Computed values

formula & space group & experiment & functional & result \\
\hline
ABW-type RbAlSiO$_4$ & - & density 3.14 g/cm³ & r2SCAN & volumetric mass density 3.16 g/cc; signed distance to the hull of all other phases (positive above) -49 meV atom⁻¹; cohesive energy of the solid 5.94 eV atom⁻¹ \\
orthorhombic ScPtAl intermetallic & Pnma, No. 62 & - & r2SCANh & volumetric mass density 8.50 g/cc; signed distance to the hull of all other phases (positive above) -94 meV atom⁻¹ \\
tetragonal Zr$_2$Ni$_2$Hg intermetallic & P4/mbm, No. 127 & - & r2SCAN & volumetric mass density 9.86 g/cc; signed distance to the hull of all other phases (positive above) -34 meV atom⁻¹; cohesive energy of the solid 4.67 eV atom⁻¹; density of states at the Fermi energy 0.80 per eV per atom \\
cubic holmium platinum oxide (Ho$_2$Pt$_2$O$_7$) & Fd$\bar{3}$m, No. 227 & - & r2SCAN & volumetric mass density 10.56 g/cc; signed distance to the hull of all other phases (positive above) -145 meV atom⁻¹ \\